r2SCAN predicts that glassy (Nb₂O₅)₀.₀₉₃(ZrO₂)₀.₁₈₆(TeO₂)₀.₇₂₁ (remark: a learned potential made the glass) has a dielectric constant κ (static) of 20.1.
r2SCAN predicts that glassy As₃₂Sb₃₆Se₃₂ (remark: a learned potential made the glass) has a dielectric constant κ (static) of 29.4.